DFT results

Q: What does r2SCAN give for Fe₂Se₃ (space group Cc, no. 9)?
A: The net magnetic moment μ is 0.0 μB/atom.

Q: What does r2SCAN give for LiPbSbTe₃ (space group Cm, no. 8)?
A: The average volume per atom is 31 Å³ per atom.

Q: What does r2SCAN give for Be₄MgP₂Si (space group R3̄m, no. 166)?
A: The average volume per atom is 14 Å³ per atom.

Q: What does r2SCAN give for F₆LiNaSr₂ (space group P2₁/c, no. 14)?
A: The calculated direct gap Eg^dir is 8.07 eV.

Task: estimate the HSEsol result for PdPt₃S₄ (space group Pmmm, no. 47).
Answer: calculated direct gap Eg^dir 1.44 eV, calculated energy gap including spin-orbit interaction 1.18 eV, mass per unit volume 9.35 g/cm3 and E_hull (compound itself excluded from the hull) 1 meV per atom

Q: What does r2SCAN give for O₅OsSr₂ (space group C2/c, no. 15)?
A: The enthalpy of formation is -2.2 eV per atom.

Task: estimate the r2SCAN+rVV10 result for ClFO (space group Cc, no. 9).
Answer: calculated band gap 2.1 eV

Q: What does AFQMC on cohesion (with the RPA's size correction) give for B₆P (space group R3̄m, no. 166)?
A: The AFQMC cohesive energy is 5.96 eV per atom and the proportion of the cohesion energy arising from correlation effects is 27 %.

Q: What does r2SCAN give for CoKN (space group P6₃/mmc, no. 194)?
A: The mass per unit volume is 2.39 g/cm3 and the energy of cohesion is 3.39 eV per atom.

Q: What does PBEsol+DMFT at 600 K with a fixed double counting give for cubic Laves phase LuCo2 (space group Fd-3m) (double counting: fixed, kelvin: 600)?
A: The magnetic-ion contribution to the states at the poorer edge of the DMFT gap (0 if there is no gap or a wide band sets it) is 0.0 %.

Task: estimate the r2SCAN result for CrH₅Li₃ (space group Cm, no. 8).
Answer: largest atomic magnetic moment 2.54 Bohr magnetons, volume magnetization μ0M 0.00 T, magnitude of the spin polarisation of the Fermi-level density of states 0.0 % and ferromagnetic stabilization energy relative to the lowest competing magnetic order -26 meV per magnetic atom

Task: estimate the r2SCAN result for O₅STc (space group C2/c, no. 15).
Answer: calculated band gap 0.7 eV

Task: estimate the r2SCAN result for Cs₂O₁₁P₄ (space group C2, no. 5).
Answer: average volume per atom 18 Å³ per atom

Q: What does r2SCAN give for AsBa₂O (space group C2/m, no. 12)?
A: The net magnetic moment μ is 0.0 μB/atom.

Task: estimate the HSE06 result for cubic RbCdF3 (space group Pm-3m).
Answer: calculated direct gap Eg^dir 6.86 eV, mass per unit volume 4.82 g/cm3 and E_hull (compound itself excluded from the hull) -15 meV per atom
Measurements on RbCdF3 (Pm-3m) find a density of 4.971 g/cm³ (perovskite (cubic), 298 K, X-ray).

Task: estimate the PBE result for LuIr2 (space group R-3m).
Answer: mass per unit volume 17.56 g/cm3, E_hull (compound itself excluded from the hull) 12 meV per atom, energy of cohesion 7.08 eV per atom and DOS at the Fermi level 0.47 per eV per atom

Q: What does r2SCAN give for Cd3(AsO4)2 (space group P-1)?
A: The net magnetic moment μ is 0.0 μB/atom.

Task: estimate the r2SCAN result for CrO₇P₂ (space group P2₁, no. 4).
Answer: net magnetic moment μ 0.2 μB/atom

Q: What does r2SCAN give for Mn₇O₁₂Ta (space group Im3̄, no. 204) (remark: the magnetic order is undecided)?
A: The largest atomic magnetic moment is 4.00 Bohr magnetons, the volume magnetization μ0M is 0.00 T, the magnitude of the spin polarisation of the Fermi-level density of states is 100 % and the ferromagnetic stabilization energy relative to the lowest competing magnetic order is -25 meV per magnetic atom.

Q: What does r2SCAN give for CsLa2Br4Cl (space group I4/mcm)?
A: The calculated direct gap Eg^dir is 0.42 eV.

Task: estimate the r2SCAN result for Au₄LaSb₂ (space group R3̄m, no. 166).
Answer: enthalpy of formation -0.4 eV per atom

Task: estimate the r2SCAN result for Cu₃LiSSe (space group P2₁/m, no. 11).
Answer: net magnetic moment μ 0.0 μB/atom

Q: What does r2SCAN+rVV10 give for Br₃ClK₂Ni (space group Immm, no. 71)?
A: The bulk modulus of elasticity is 27 GPa, the modulus of elasticity in shear is 11 GPa and the elastic modulus is 30 GPa.

Task: estimate the HSE06 result for CuLiO₂ (space group R3̄m, no. 166).
Answer: average volume per atom 8 Å³ per atom

Q: What does PBE give for Ba2HgSn (space group Fm-3m)?
A: The net magnetic moment μ is 0.0 μB/atom.

Q: What does r2SCAN give for Ge₂I₆Ru (space group C2/m, no. 12)?
A: The net magnetic moment μ is 0.0 μB/atom.

Task: estimate the r2SCAN+U result for MnNiO₆Tc₂ (space group R3, no. 146).
Answer: average volume per atom 11 Å³ per atom

Task: estimate the r2SCAN+U result for Cr₂NbO₈Ti (space group Imm2, no. 44).
Answer: average volume per atom 10 Å³ per atom

Q: What does r2SCAN+U give for Cu4ScCl7 (space group F-43m) (no spin)?
A: The enthalpy of formation is -1.2 eV per atom.

Q: What does r2SCAN give for C₂CaO₆Sr (space group P2₁/c, no. 14)?
A: The net magnetic moment μ is 0.0 μB/atom.

Task: estimate the r2SCAN result for HfOsW (space group Cmcm, no. 63).
Answer: mass per unit volume 17.61 g/cm3, E_hull (compound itself excluded from the hull) 159 meV per atom, energy of cohesion 7.84 eV per atom and DOS at the Fermi level 0.64 per eV per atom

Q: What does r2SCAN+rVV10 give for KNaMn2O4 (space group P21/m)?
A: The average volume per atom is 12 Å³ per atom.